[r2SCAN meta-GGA] Ag₅In (Cmmm, no. 65): plasma frequency ωp = 8.08 eV, Fermi velocity vF (rms) = 12.8 ×10⁵ m/s, ρλ = 9.99 ×10⁻¹⁶ Ω m², ωp,min = 7.88 eV, maximum plasma frequency = 8.27 eV, ρλ product along the best axis = 9.43 ×10⁻¹⁶ Ω m²